DFT results

Q: What does SCAN give for the neutral Ge vacancy (VGe) (site 3 of 3) in Si₂CGe [P3m1] (supercell of 36 atoms)?
A: The density of states within about 0.4 eV of the Fermi level is 0.157 states/eV per atom.

Q: What does vdW-DF-cx give for the neutral Li interstitial (Liᵢ) in Al₄GaCuO₈ [F-43m] (supercell of 28 atoms)?
A: The density of states within about 0.4 eV of the Fermi level is 0.066 states/eV per atom.

Task: estimate the r2SCAN meta-GGA result for Ta substituting for Ti in TiNbC2 [R-3m] (1 in 7).
Answer: density of states within about 0.4 eV of the Fermi level 0.311 states/eV per atom

Q: What does DFT (PBEsol) give for a F dopant on an O site (FO) in CsO₂ [I4/mmm] (1-in-16 doping, with -2% equibiaxial strain parallel to (001))?
A: The density of states within about 0.4 eV of the Fermi level is 1.270 states/eV per atom.